DFT (PBEsol) gives tetragonal Ir5 Sc1 Ti4 (P4/mmm) a density of states within about 0.2 eV of the Fermi level of 0.824 states/eV per atom, a shear modulus (Hill average) of 90.19 GPa, a Young's modulus (Hill average) of 239.0 GPa, an elastic constant C11 of 385.1 GPa, an elastic constant C12 of 135.8 GPa and an elastic constant C13 of 166.1 GPa.
HSE06 hybrid DFT gives the (110) facet of tetragonal Ag4 Sn1 (I4/m) (9.2 Å film) a density of states within about 0.2 eV of the Fermi level of 0.257 states/eV per atom.
r2SCAN meta-GGA predicts that Ti5In (Cmmm) has a density of states within about 0.2 eV of the Fermi level of 1.269 states/eV per atom.
DFT-LDA gives the (110) facet of cubic Ba1 Mg3 (Fm-3m) (5.5 Å film) (remark: doubtful) a density of states within about 0.2 eV of the Fermi level of 0.982 states/eV per atom.
MS-B86bl gives the (110) surface of W5Cr (C2/m) (8.9 Å film) a density of states within about 0.2 eV of the Fermi level of 0.754 states/eV per atom.
DFT-LDA gives Cu5Si (P-62m) a density of states within about 0.2 eV of the Fermi level of 0.315 states/eV per atom.
r2SCAN meta-GGA gives orthorhombic C2 Co1 Pu1 (Amm2) a density of states within about 0.2 eV of the Fermi level of 0.590 states/eV per atom, a mean Fermi velocity of 1.429 10⁵ m/s, a spin polarisation near the Fermi level of 65.90 % and a largest spin moment on one atom of 4.784 μB.
DFT-LDA gives the (100) facet of tetragonal Ba1 Pt1 Zn3 (I4mm) (8.8 Å film) (remark: doubtful: the cells may differ in a second way, such as a distortion that only some of them made, so their differences needn't come from the stated change) a density of states within about 0.2 eV of the Fermi level of 0.535 states/eV per atom.
r2SCAN meta-GGA gives the (11-20) surface of RhCo2Ni (P3m1) (7.7 Å film) a density of states within about 0.2 eV of the Fermi level of 0.936 states/eV per atom, a spin polarisation near the Fermi level of -58.75 % and a largest spin moment on one atom of 2.117 μB.
r2SCAN meta-GGA predicts that the (100) facet of tetragonal Ge1 Y1 Zr1 (P4/nmm) (16.5 Å film) has a density of states within about 0.2 eV of the Fermi level of 0.906 states/eV per atom.
SCAN+rVV10 gives the (11-20) facet of trigonal Ir1 Pd1 Ru1 (P3m1) (8.1 Å film) a density of states within about 0.2 eV of the Fermi level of 1.226 states/eV per atom.
DFT (PBEsol) gives the (100) facet of tetragonal Ni1 P1 Rh1 (P4/nmm) (6.9 Å film) a density of states within about 0.2 eV of the Fermi level of 0.492 states/eV per atom.
HSE06 hybrid DFT predicts that a film with its surfaces parallel to the (001) planes of Cr1 Eu1 O3 (about 8 Å thick, with Se for the outermost O) has a density of states within about 0.2 eV of the Fermi level of 0.265 states/eV per atom, a spin polarisation near the Fermi level of 100 % and a largest spin moment on one atom of 6.277 μB.
r2SCAN meta-GGA gives the (010) facet of orthorhombic P1 Rh1 Ta1 (Pnma) (5.6 Å film) a density of states within about 0.2 eV of the Fermi level of 0.642 states/eV per atom.
DFT (PBEsol) predicts that the (11-20) facet of hexagonal C2 In1 S1 Zr4 (P-6m2) (5.0 Å film) has a density of states within about 0.2 eV of the Fermi level of 0.674 states/eV per atom.
r2SCAN meta-GGA predicts that IrB3 (P-6m2) has a density of states within about 0.2 eV of the Fermi level of 0.366 states/eV per atom and a mean Fermi velocity of 6.234 10⁵ m/s.
r2SCAN+SOC predicts that the (110) surface of LaYInGa (P4mm) (5.2 Å film) has a density of states within about 0.2 eV of the Fermi level of 0.842 states/eV per atom.
DFT (PBEsol) predicts that tetragonal Hf1 In1 Sc2 (P4/mmm) has a density of states within about 0.2 eV of the Fermi level of 0.946 states/eV per atom, a mean Fermi velocity of 3.150 10⁵ m/s, a shear modulus (Hill average) of 47.08 GPa, a Young's modulus (Hill average) of 118.2 GPa, an elastic constant C11 of 141.9 GPa and an elastic constant C12 of 29.97 GPa.
r2SCAN+SOC predicts that the (100) facet of monoclinic S1 Se5 Sn5 (C2/m) (6.1 Å film) has a density of states within about 0.2 eV of the Fermi level of 0.425 states/eV per atom.
r2SCAN meta-GGA predicts that the (110) surface of CoPt3 (P4/mmm) (3.8 Å film) has a density of states within about 0.2 eV of the Fermi level of 1.076 states/eV per atom, a spin polarisation near the Fermi level of -40.82 % and a largest spin moment on one atom of 2.312 μB.
HSE06 hybrid DFT predicts that the (110) surface of YSc4 (I4/mmm) (7.0 Å film) has a density of states within about 0.2 eV of the Fermi level of 1.407 states/eV per atom.
HSE06 hybrid DFT predicts that a film with its surfaces parallel to the (11-20) planes of Cs1 F6 Pt1 (about 8 Å thick (on the ordered crystal's own axes), with Br for the outermost F) has a density of states within about 0.2 eV of the Fermi level of 0.582 states/eV per atom.
rev-vdW-DF2 predicts that tetragonal Ir5 Mg1 W4 (P4/mmm) has a density of states within about 0.2 eV of the Fermi level of 0.471 states/eV per atom.
HSE06 hybrid DFT gives the (001) facet of CrB-type SrGe (10.3 Å film) a density of states within about 0.2 eV of the Fermi level of 0.194 states/eV per atom.